Simulation summary

Crystal & Space group & System & Functional & Remark & Result \\
\hline
alpha-Al2O3 & R-3c & P on O's site, neutral, 1 unpaired electron, 1e20 defects/cm³ & HSE06 (partly with r²SCAN force constants) + T-matrix and Boltzmann transport & the same calculation in r2SCAN missed its lab check; leaves out scattering by the defect's spin or reorientation & mean phonon-defect scattering rate from the force-constant change alone (2 THz) 1.3 ns⁻¹; mean phonon-defect scattering rate from the force-constant change alone (3 THz) 8.0 ns⁻¹; mean phonon-defect scattering rate from the force-constant change alone (4 THz) 37 ns⁻¹; mean phonon-defect scattering rate from the force-constant change alone (6 THz) 200 ns⁻¹; mean phonon-defect scattering rate from the force-constant change alone (8 THz) 180 ns⁻¹; mean phonon-defect scattering rate from the force-constant change alone (12 THz) 190 ns⁻¹ \\
beta-gallia & - & sodium atom occupying a gallium lattice site, octahedral Ga site, charge -2, no free-carrier scattering, 1e20 defects/cm³ & HSE06 (partly with r²SCAN force constants) + T-matrix and Boltzmann transport & the same calculation in r2SCAN missed its lab check on dopants that give free carriers; the defect's scattering is probably a little low & mean phonon-defect scattering rate from the force-constant change alone (1.5 THz) 1.3 ns⁻¹; mean phonon-defect scattering rate from the force-constant change alone (2 THz) 5.8 ns⁻¹; mean phonon-defect scattering rate from the force-constant change alone (3 THz) 47 ns⁻¹; mean phonon-defect scattering rate from the force-constant change alone (4 THz) 77 ns⁻¹; mean phonon-defect scattering rate from the force-constant change alone (6 THz) 82 ns⁻¹ \\